1. beta-silicon carbide, Sc_C, defect charge +3, off-center Sc resembling an interstitial next to a vacancy, scattering by free carriers excluded, 1e20 defects per cm³: PBEsol (partly with r²SCAN force constants) + T-matrix and Boltzmann transport (remark: the same calculation in r2SCAN missed its lab check on dopants that give free carriers; the defect's scattering is probably a little low; from a small supercell, whose images affect the defect strongly) mean phonon-defect scattering rate at 2 THz (force-constant perturbation only) 2.7 ns⁻¹, mean phonon-defect scattering rate at 3 THz (force-constant perturbation only) 100 ns⁻¹, mean phonon-defect scattering rate at 4 THz (force-constant perturbation only) 16 ns⁻¹, mean phonon-defect scattering rate at 6 THz (force-constant perturbation only) 150 ns⁻¹, mean phonon-defect scattering rate at 8 THz (force-constant perturbation only) 200 ns⁻¹, mean phonon-defect scattering rate at 12 THz (force-constant perturbation only) 160 ns⁻¹
2. GaP (gallium(III) phosphide), W_Ga, defect charge -1, concentration 1e20 cm⁻³, carrier-phonon scattering not included: PBEsol (partly with r²SCAN force constants) + T-matrix and Boltzmann transport (remark: the same calculation in r2SCAN missed its lab check on dopants that give free carriers; the defect's scattering is probably a little low; from a small supercell, whose images affect the defect strongly) mean phonon-defect scattering rate at 0.5 THz (force-constant perturbation only) 0.0036 ns⁻¹, mean phonon-defect scattering rate at 1 THz (force-constant perturbation only) 0.056 ns⁻¹, mean phonon-defect scattering rate at 1.5 THz (force-constant perturbation only) 0.41 ns⁻¹, mean phonon-defect scattering rate at 2 THz (force-constant perturbation only) 4.6 ns⁻¹, mean phonon-defect scattering rate at 3 THz (force-constant perturbation only) 42 ns⁻¹
3. cubic diamond (carbon), Si_C, defect conc. 1E20/cm³, charge 0: HSE06 (partly with r²SCAN force constants) + T-matrix and Boltzmann transport (remark: the same calculation in r2SCAN missed its lab check) mean phonon-defect scattering rate at 4 THz (force-constant perturbation only) 0.071 ns⁻¹, mean phonon-defect scattering rate at 6 THz (force-constant perturbation only) 0.37 ns⁻¹, mean phonon-defect scattering rate at 8 THz (force-constant perturbation only) 1.3 ns⁻¹, mean phonon-defect scattering rate at 12 THz (force-constant perturbation only) 7.9 ns⁻¹, mean phonon-defect scattering rate at 16 THz (force-constant perturbation only) 61 ns⁻¹, mean phonon-defect scattering rate at 24 THz (force-constant perturbation only) 71 ns⁻¹
4. diamond cubic Si (Fd-3m), Y on Si's site, charge -1, Y relaxed off the site, no free-carrier scattering, 1e20 defects/cm³: r²SCAN + T-matrix and Boltzmann transport (remark: this method missed its lab check on dopants that give free carriers; rough, as an atom is too loosely held to be harmonic) mean phonon-defect scattering rate at 1 THz (force-constant perturbation only) 2.5 ns⁻¹, mean phonon-defect scattering rate at 1.5 THz (force-constant perturbation only) 530 ns⁻¹, mean phonon-defect scattering rate at 2 THz (force-constant perturbation only) 22 ns⁻¹, mean phonon-defect scattering rate at 3 THz (force-constant perturbation only) 190 ns⁻¹, mean phonon-defect scattering rate at 4 THz (force-constant perturbation only) 230 ns⁻¹, mean phonon-defect scattering rate at 6 THz (force-constant perturbation only) 170 ns⁻¹
5. GaAs (gallium(III) arsenide), Co_Ga, 1 × 10^20 defects per cm^3, each with charge -1 and 3 unpaired electrons, no phonon scattering by free carriers: r²SCAN + T-matrix and Boltzmann transport (remark: this method missed its lab check on dopants that give free carriers; the defect's scattering is probably a little low; leaves out scattering by the defect's spin or reorientation; the change in the bonds probably reaches beyond the atoms calculated) mean phonon-defect scattering rate at 0.5 THz (force-constant perturbation only) 0.0079 ns⁻¹, mean phonon-defect scattering rate at 1 THz (force-constant perturbation only) 0.15 ns⁻¹, mean phonon-defect scattering rate at 1.5 THz (force-constant perturbation only) 0.99 ns⁻¹, mean phonon-defect scattering rate at 2 THz (force-constant perturbation only) 5.6 ns⁻¹, mean phonon-defect scattering rate at 3 THz (force-constant perturbation only) 5.9 ns⁻¹, mean phonon-defect scattering rate at 4 THz (force-constant perturbation only) 2.2 ns⁻¹
6. alpha-aluminum oxide (R3̄c), Be_Al, 1×10²⁰ cm⁻³ defects in the -1 charge state, Be displaced from the lattice site on relaxation, without phonon–carrier scattering: HSE06 (partly with r²SCAN force constants) + T-matrix and Boltzmann transport (remark: the same calculation in r2SCAN missed its lab check on dopants that give free carriers; the defect's scattering is probably a little low) mean phonon-defect scattering rate at 2 THz (force-constant perturbation only) 0.25 ns⁻¹, mean phonon-defect scattering rate at 3 THz (force-constant perturbation only) 1.8 ns⁻¹, mean phonon-defect scattering rate at 4 THz (force-constant perturbation only) 66 ns⁻¹, mean phonon-defect scattering rate at 6 THz (force-constant perturbation only) 42 ns⁻¹, mean phonon-defect scattering rate at 8 THz (force-constant perturbation only) 65 ns⁻¹, mean phonon-defect scattering rate at 12 THz (force-constant perturbation only) 94 ns⁻¹
7. AlN (aluminum nitride), Gd_Al, defect conc. 1E20/cm³, charge 0: PBEsol (partly with r²SCAN force constants) + T-matrix and Boltzmann transport (remark: the same calculation in r2SCAN missed its lab check) mean phonon-defect scattering rate at 2 THz (force-constant perturbation only) 1.0 ns⁻¹, mean phonon-defect scattering rate at 3 THz (force-constant perturbation only) 7.3 ns⁻¹, mean phonon-defect scattering rate at 4 THz (force-constant perturbation only) 42 ns⁻¹, mean phonon-defect scattering rate at 6 THz (force-constant perturbation only) 170 ns⁻¹, mean phonon-defect scattering rate at 8 THz (force-constant perturbation only) 82 ns⁻¹, mean phonon-defect scattering rate at 12 THz (force-constant perturbation only) 24 ns⁻¹